DFT results

According to SCAN+rVV10, tantalum selenide (Ta5Se4) (I4/m) has a near-Fermi-level density of states (DOS, window half-width ≈ 0.4 eV) of 0.479 states/eV per atom.
At the GGA-PBEsol level, the Sr-Zn-Al compound Sr2Zn7Al (C222) shows a near-Fermi-level density of states (DOS, window half-width ≈ 0.4 eV) of 0.477 states/eV per atom.
According to r²SCAN, neutral V_C (site 4 of 5) in titanium tantalum tungsten carbide (Ti3TaWC5) (R3m) (simulation box of 40 atoms) has a near-Fermi-level density of states (DOS, window half-width ≈ 0.4 eV) of 0.269 states/eV per atom.
At the BEEF-vdW level, Fe12ZnInGe2 (I4/mmm) shows a near-Fermi-level density of states (DOS, window half-width ≈ 0.4 eV) of 0.589 states/eV per atom, a spin polarization near the Fermi level of -46.42 % and a maximum spin magnetic moment on a single atom of 2.468 μ_B.
According to LDA, PtSnTe (Pca21) has a near-Fermi-level density of states (DOS, window half-width ≈ 0.4 eV) of 0.171 states/eV per atom.
According to SG4, V substituting for Mo (next to 8 W) in TaW3Mo4 (Pmmm) (1 in 16) has a near-Fermi-level density of states (DOS, window half-width ≈ 0.4 eV) of 0.474 states/eV per atom.
At the r²SCAN level, neutral C_i in lanthanum copper phosphide (La3Cu4P4) (Immm) (simulation box of 33 atoms) shows a near-Fermi-level density of states (DOS, window half-width ≈ 0.4 eV) of 0.317 states/eV per atom.
According to rVV10, Si_S in 2H-TaS2 (on 1 of 16 sublattice sites) has a near-Fermi-level density of states (DOS, window half-width ≈ 0.4 eV) of 0.642 states/eV per atom.
At the MS-PBEl level, Zr_Ta in Ta-W-Mo-Al compound TaWMo4Al2 (R-3m) (on 1 of 4 sublattice sites) shows a near-Fermi-level density of states (DOS, window half-width ≈ 0.4 eV) of 0.954 states/eV per atom.
According to r²SCAN, neutral V_Ru in Sc-Ru-Ag compound Sc3RuAg2 (P4/mmm) (simulation box of 24 atoms) has a near-Fermi-level density of states (DOS, window half-width ≈ 0.4 eV) of 0.731 states/eV per atom.
At the r²SCAN level, Ta substituting for Ti (site 2 of 3) in Ti10Ge7 (P-31m) (1 in 20) shows a near-Fermi-level density of states (DOS, window half-width ≈ 0.4 eV) of 0.651 states/eV per atom.
At the HSE level, I substituting for Se (site 2 of 2) in Pt3Se4 (R-3m) (1 in 16) shows a near-Fermi-level density of states (DOS, window half-width ≈ 0.4 eV) of 0.249 states/eV per atom.
According to GGA-PBEsol, the Cu-Au compound Cu7Au (P-6m2) has a near-Fermi-level density of states (DOS, window half-width ≈ 0.4 eV) of 0.320 states/eV per atom and a ΔE_mix vs. P63/mmc Cu and P63/mmc Au of -6.711 meV per atom.
According to LDA, neutral Mg_Al in Ca-Mg-Al compound Ca3Mg2Al (P2/m) (simulation box of 48 atoms) has a near-Fermi-level density of states (DOS, window half-width ≈ 0.4 eV) of 0.731 states/eV per atom.
According to HSE, neutral Sr_Mg (site 1 of 3) in Sr-Mg-Al compound SrMg6Al2 (P4/mmm) (simulation box of 72 atoms) has a near-Fermi-level density of states (DOS, window half-width ≈ 0.4 eV) of 0.371 states/eV per atom.
According to GGA-PBEsol, Ge substituting for Al (4-fold site) in PdAl4Si (R-3m) (1 in 16) has a near-Fermi-level density of states (DOS, window half-width ≈ 0.4 eV) of 0.323 states/eV per atom.
According to optPBE-vdW, neutral H_i in Pd-Cu compound PdCu2 (I4/mmm) (simulation box of 27 atoms) has a near-Fermi-level density of states (DOS, window half-width ≈ 0.4 eV) of 0.275 states/eV per atom.
At the HSE03 level, Zr_Hf (site 2 of 2) in Hf4GaGeC2 (P-6m2) (on 1 of 16 sublattice sites) shows a near-Fermi-level density of states (DOS, window half-width ≈ 0.4 eV) of 0.282 states/eV per atom.
According to LDA, the Rh-Co-Al compound Rh2CoAl3 (P4/mmm) has a near-Fermi-level density of states (DOS, window half-width ≈ 0.4 eV) of 0.332 states/eV per atom and a maximum spin magnetic moment on a single atom of 0.000 μ_B.
According to r²SCAN, neutral Cr_Ni in L12 CrNi3 (simulation box of 32 atoms) (remark: doubtful) has a near-Fermi-level density of states (DOS, window half-width ≈ 0.4 eV) of 1.140 states/eV per atom, a spin polarization near the Fermi level of 59.08 %, a net spin magnetization integrated over the cell of 13.77 μ_B and a maximum spin magnetic moment on a single atom of 2.792 μ_B.
According to r2SCAN+D3(BJ), I_Te (6-fold site) in δ-Sb2Te (on 1 of 12 sublattice sites) has a near-Fermi-level density of states (DOS, window half-width ≈ 0.4 eV) of 0.313 states/eV per atom.
According to MS-B86bl, Ge_Si in calcium rhodium silicide (CaRh2Si2) (I4/mmm) (on 1 of 10 sublattice sites) has a near-Fermi-level density of states (DOS, window half-width ≈ 0.4 eV) of 0.326 states/eV per atom.
At the r2SCAN+SOC level, Pt_Au (next to 10 Au and 2 Ni) in Ni-Au compound NiAu7 (Fm-3m) (on 1 of 28 sublattice sites) (remark: doubtful) shows a near-Fermi-level density of states (DOS, window half-width ≈ 0.4 eV) of 0.502 states/eV per atom.
According to GGA-PBEsol, neutral V_Cu (site 2 of 2) in Pt-Cu-Al compound PtCuAl (P-3m1) (simulation box of 36 atoms) has a near-Fermi-level density of states (DOS, window half-width ≈ 0.4 eV) of 0.338 states/eV per atom.
According to v2-sregTM, Ca substituting for Zr in ZrTe (P-6m2) (12.5% Ca) has a near-Fermi-level density of states (DOS, window half-width ≈ 0.4 eV) of 0.588 states/eV per atom.
At the r2SCAN+SOC level, ordered HfTaTe0.75Se0.25 (I4mm) shows a near-Fermi-level density of states (DOS, window half-width ≈ 0.4 eV) of 0.564 states/eV per atom.
According to GGA-PBEsol, the Ni-Pd-Ag compound Ni4PdAg3 (Fmmm) has a near-Fermi-level density of states (DOS, window half-width ≈ 0.4 eV) of 1.432 states/eV per atom, a spin polarization near the Fermi level of -44.36 %, a maximum spin magnetic moment on a single atom of 0.438 μ_B and a Pd5Ag3–Ni5Ag3 mixing energy (Fmmm endmembers as reference) of 12.24 meV per atom.
According to HSE, Sc5CNCl7 (Cm) (middle pair) has a near-Fermi-level density of states (DOS, window half-width ≈ 0.4 eV) of 0.117 states/eV per atom.
At the MGGAC level, Pt_Sn in Ti-Sn compound Ti3Sn (Pm-3m) (doped with 25% platinum) shows a near-Fermi-level density of states (DOS, window half-width ≈ 0.4 eV) of 1.235 states/eV per atom.
According to sX-LDA, titanium tantalum germanide (TiTaGe) (P31m) has a near-Fermi-level density of states (DOS, window half-width ≈ 0.4 eV) of 0.618 states/eV per atom.
According to HISS, La8Si5As (I-4) has a near-Fermi-level density of states (DOS, window half-width ≈ 0.4 eV) of 0.533 states/eV per atom.
At the GGA-PBEsol level, a neutral C vacancy (site 5 of 7) in GeSi7C7Sn (Cm) (48-atom cell) shows a near-Fermi-level density of states (DOS, window half-width ≈ 0.4 eV) of 0.042 states/eV per atom.